Simulation summary

| formula | space group | functional | orientationally averaged effective hole mass (harmonic average) [m_0] | maximum phonon frequency at Γ (simulation cell) [cm⁻¹] | E_mix (ref. CsNaMg2Sb2 and CsNaMg2As2, both P4mm) [meV per atom] |
|---|---|---|---|---|---|
| Cs2Na2Mg4SbAs3 | I4mm | r²SCAN | 0.593 | 338.1 | -6.246 |